Simulation summary

Compound  Case  Functional  Remark  IR intensity per cell with the field normal to the surface [km/mol]
clean (2 × 1) Si(001) surface  band of the Si-Si stretch of Si bonded to three Cl and Si (mixed with the symmetric Si-Cl stretch of Cl bonded to Si; one mode per cell) at the reacting site after the step SiHCl3(g) → SiCl3* + H* (at the two atoms of one dimer (bare Si and bare Si)), cell area 2.4 nm²  PBEsol  not checked against measurements; the product may have lower forms  12